Simulation summary

Calculations on C$_6$H$_{14}$Bi$_2$I$_8$N$_2$O$_4$S$_2$ in P2$_1$ with r²SCAN+rVV10 shifted to the HSE06 gap yield a refractive index n (λ → ∞) of 2.18, a high-frequency dielectric constant ε$_∞$ of 4.77, a RI at 589 nm of 2.35, a static electronic birefringence of 0.042, an optical birefringence at 589 nm of 0.061 and a reciprocal dispersive power of 8.6. Calculations on KHg(CN)$_2$Cl·H$_2$O in Pnma with r²SCAN+rVV10 shifted to the HSE06 gap yield a refractive index n (λ → ∞) of 1.70, a high-frequency dielectric constant ε$_∞$ of 2.89, a RI at 589 nm of 1.73, a static electronic birefringence of 0.154, an optical birefringence at 589 nm of 0.150 and a reciprocal dispersive power of 30. With r²SCAN+rVV10 shifted to the HSE06 gap, we obtain for LaAuSnTe3 in Cmcm a refractive index n (λ → ∞) of 3.88, a high-frequency dielectric constant ε$_∞$ of 15.1, a RI at 589 nm of 4.96, a static electronic birefringence of 0.531, an optical birefringence at 589 nm of 1.241 and a photon energy hν at the 1 per micron onset of direct absorption of 1.40 eV. With r²SCAN+rVV10 shifted to the HSE06 gap, we obtain for C$_{11}$H$_{14}$Cl$_2$N$_2$Sn in P$\bar{1}$ a refractive index n (λ → ∞) of 1.81, a high-frequency dielectric constant ε$_∞$ of 3.27, a RI at 589 nm of 1.87, a static electronic birefringence of 0.313, an optical birefringence at 589 nm of 0.370 and a reciprocal dispersive power of 18. Calculations on Br$_5$Cs$_4$Tl in I4 with r²SCAN shifted to the HSE06 gap + SOC yield a refractive index n (λ → ∞) of 1.72, a high-frequency dielectric constant ε$_∞$ of 2.97, a RI at 589 nm of 1.77, a static electronic birefringence of 0.000, an optical birefringence at 589 nm of 0.003 and a reciprocal dispersive power of 24. With r²SCAN+rVV10 shifted to the HSE06 gap, we obtain for Cl$_3$Cs$_2$IPt in Amm2 a refractive index n (λ → ∞) of 1.79, a high-frequency dielectric constant ε$_∞$ of 3.19, a RI at 589 nm of 1.83, a static electronic birefringence of 0.196, an optical birefringence at 589 nm of 0.228 and a reciprocal dispersive power of 25. With r²SCAN shifted to the HSE06 gap, we obtain for As$_2$CoIrTi$_2$ in Pm a refractive index n (λ → ∞) of 4.00, a high-frequency dielectric constant ε$_∞$ of 16.0, a RI at 589 nm of 5.08, a static electronic birefringence of 0.029, an optical birefringence at 589 nm of 0.020 and a photon energy hν at the 1 per micron onset of direct absorption of 2.04 eV. With r²SCAN+rVV10 shifted to the HSE06 gap, we obtain for C10H4O2S4 in P-1 a refractive index n (λ → ∞) of 2.15, a high-frequency dielectric constant ε$_∞$ of 4.64, a RI at 589 nm of 2.47, a static electronic birefringence of 0.691, an optical birefringence at 589 nm of 1.242 and a photon energy hν at the 1 per micron onset of direct absorption of 1.82 eV. Calculations on CoHfO$_6$Sr$_2$ in Fm$\bar{3}$m with r²SCAN+U shifted to the HSE06 gap yield a refractive index n (λ → ∞) of 2.35, a high-frequency dielectric constant ε$_∞$ of 5.53, a RI at 589 nm of 2.55, a photon energy hν at the 1 per micron onset of direct absorption of 2.76 eV, a calculated energy difference ΔE (absorption onset minus band gap) of 0.42 eV and a photon energy hν at the 10 per micron onset of direct absorption of 3.08 eV. Calculations on KFeGe2O6 in C2/c with r²SCAN+U shifted to the HSE06 gap yield a refractive index n (λ → ∞) of 1.85, a high-frequency dielectric constant ε$_∞$ of 3.41, a RI at 589 nm of 1.89, a static electronic birefringence of 0.068, an optical birefringence at 589 nm of 0.080 and a reciprocal dispersive power of 26. Calculations on Gd$_{11}$O$_{24}$Y$_5$ in C2 with r²SCAN shifted to the HSE06 gap yield a refractive index n (λ → ∞) of 1.94, a high-frequency dielectric constant ε$_∞$ of 3.75, a RI at 589 nm of 1.97, a static electronic birefringence of 0.000, an optical birefringence at 589 nm of 0.000 and a reciprocal dispersive power of 42. With r²SCAN shifted to the HSE06 gap, we obtain for BrF$_7$Rb$_2$ in C2/c a refractive index n (λ → ∞) of 1.70, a high-frequency dielectric constant ε$_∞$ of 2.90, a RI at 589 nm of 1.75, a static electronic birefringence of 0.078, an optical birefringence at 589 nm of 0.095 and a reciprocal dispersive power of 23. Calculations on KS$_4$Sc in P4/nbm with r²SCAN shifted to the HSE06 gap yield a refractive index n (λ → ∞) of 2.47, a high-frequency dielectric constant ε$_∞$ of 6.12, a RI at 589 nm of 2.66, a static electronic birefringence of 0.444, an optical birefringence at 589 nm of 0.558 and a photon energy hν at the 1 per micron onset of direct absorption of 2.83 eV. Calculations on F$_4$NiSr in I4/mcm with r²SCAN+U shifted to the HSE06 gap yield a refractive index n (λ → ∞) of 1.50, a high-frequency dielectric constant ε$_∞$ of 2.26, a RI at 589 nm of 1.51, a static electronic birefringence of 0.013, an optical birefringence at 589 nm of 0.013 and a reciprocal dispersive power of 72. Calculations on Co$_3$Cs$_2$F$_{12}$Pb in P$\bar{1}$ with r²SCAN+U shifted to the HSE06 gap yield a refractive index n (λ → ∞) of 1.68, a high-frequency dielectric constant ε$_∞$ of 2.81, a RI at 589 nm of 1.72, a static electronic birefringence of 0.088, an optical birefringence at 589 nm of 0.240 and a photon energy hν at the 1 per micron onset of direct absorption of 1.47 eV. With r²SCAN shifted to the HSE06 gap, we obtain for H$_5$MgRb$_3$ in I4/mcm a refractive index n (λ → ∞) of 1.63, a high-frequency dielectric constant ε$_∞$ of 2.65, a RI at 589 nm of 1.67, a static electronic birefringence of 0.009, an optical birefringence at 589 nm of 0.012 and a reciprocal dispersive power of 22. Calculations on chromium monoxide in Cccm with r²SCAN+U shifted to the HSE06 gap yield a refractive index n (λ → ∞) of 2.35, a high-frequency dielectric constant ε$_∞$ of 5.54, a RI at 589 nm of 2.50, a static electronic birefringence of 0.200, an optical birefringence at 589 nm of 0.285 and a reciprocal dispersive power of 11. Calculations on Ba$_2$HPaS$_5$ in Cmc2$_1$ with r²SCAN+rVV10 shifted to the HSE06 gap yield a refractive index n (λ → ∞) of 2.35, a high-frequency dielectric constant ε$_∞$ of 5.53, a RI at 589 nm of 2.53, a static electronic birefringence of 0.200, an optical birefringence at 589 nm of 0.259 and a photon energy hν at the 1 per micron onset of direct absorption of 2.63 eV. With r²SCAN shifted to the HSE06 gap, we obtain for CsNa2PuF6 in R3 a refractive index n (λ → ∞) of 1.47, a high-frequency dielectric constant ε$_∞$ of 2.15, a RI at 589 nm of 1.48, a static electronic birefringence of 0.010, an optical birefringence at 589 nm of 0.011 and a reciprocal dispersive power of 74. With r²SCAN+rVV10 shifted to the HSE06 gap, we obtain for alpha-Tl2TeO3 in Pban a refractive index n (λ → ∞) of 2.35, a high-frequency dielectric constant ε$_∞$ of 5.51, a RI at 589 nm of 2.50, a static electronic birefringence of 0.034, an optical birefringence at 589 nm of 0.033 and a photon energy hν at the 1 per micron onset of direct absorption of 2.74 eV. With r²SCAN shifted to the HSE06 gap, we obtain for AgCuF$_4$ in P2$_1$/c a refractive index n (λ → ∞) of 2.22, a high-frequency dielectric constant ε$_∞$ of 4.95, a RI at 589 nm of 3.07, a static electronic birefringence of 0.627, an optical birefringence at 589 nm of 1.617 and a photon energy hν at the 1 per micron onset of direct absorption of 2.27 eV. Calculations on Cl$_6$Cs$_2$LiMo in R$\bar{3}$m with r²SCAN+U+rVV10 shifted to the HSE06 gap yield a refractive index n (λ → ∞) of 1.84, a high-frequency dielectric constant ε$_∞$ of 3.37, a RI at 589 nm of 1.88, a static electronic birefringence of 0.009, an optical birefringence at 589 nm of 0.011 and a reciprocal dispersive power of 29. With r²SCAN shifted to the HSE06 gap, we obtain for Ca4AsNSe in I4mm a refractive index n (λ → ∞) of 2.48, a high-frequency dielectric constant ε$_∞$ of 6.15, a RI at 589 nm of 2.80, a static electronic birefringence of 0.055, an optical birefringence at 589 nm of 0.215 and a photon energy hν at the 1 per micron onset of direct absorption of 2.14 eV. With r²SCAN shifted to the HSE06 gap, we obtain for Cs3KCr2O8 in P-3m1 a refractive index n (λ → ∞) of 1.82, a high-frequency dielectric constant ε$_∞$ of 3.30, a RI at 589 nm of 1.87, a static electronic birefringence of 0.027, an optical birefringence at 589 nm of 0.029 and a reciprocal dispersive power of 23.